tetragonal intermetallic BaCu2Zn9 in I4_1/amd
functional: r²SCAN
orbital-resolved DOS at EF for Ba 5d (eV⁻¹ per Ba atom): 0.88
orbital-resolved DOS at EF for Cu 3d (eV⁻¹ per Cu atom): 0.068
orbital-resolved DOS at EF for Zn 3d (eV⁻¹ per Zn atom): 0.006

monoclinic intermetallic CrAu2 in C2/m
functional: r²SCAN
net magnetization: 0.0 μ_B/atom

CrBr2 in C2/m
functional: r2SCAN+U+rVV10
hole DOS mass mdh: 10 m0
effective density of states in the valence band at 300 K: 8e+20 per cm³
splitting between the top valence band and the next same-spin band: 0.00 eV

monoclinic SrCdP4O12 in P2_1/c
functional: r²SCAN
energy offset between the first and second valence bands: 0.00 eV

monoclinic magnesium palladium silicide Mg2Pd2Si3 in C2/m
functional: r²SCAN
elastic constant C11: 182 GPa
elastic constant C12: 66.6 GPa
elastic constant C13: 83.3 GPa
elastic constant C22: 214 GPa
elastic constant C23: 102 GPa
elastic constant C33: 168 GPa

trigonal lithium palladium iodide Li2PdI6 in P-31m
functional: r2SCAN shifted to the HSE06 gap + SOC
RI (long-wavelength limit): 3.01
high-frequency relative permittivity: 9.07
refractive index n (λ = 589 nm): 2.68
long-wavelength birefringence: 0.328
Δn at 589 nm: 0.114
photon energy at which the direct absorption coefficient reaches 1 μm⁻¹: 0.89 eV

tetragonal intermetallic Ca2In8Al in P4/mmm
functional: r²SCAN
elastic constant C11: 65.1 GPa
elastic constant C12: 27.4 GPa
elastic constant C13: 37.6 GPa
elastic constant C33: 56.7 GPa
elastic constant C44: 14.3 GPa
elastic constant C66: 15.6 GPa

C26H30Cu2N4O10 in P-1
functional: r2SCAN+rVV10
Vzz at the Cu nucleus: -17.3 ×10²¹ V/m²
ηQ(Cu): 0.04
absolute value of the nuclear quadrupole coupling constant of copper: 92.1 MHz
highest zero-field quadrupole resonance frequency of the Cu nuclei: 46.0 MHz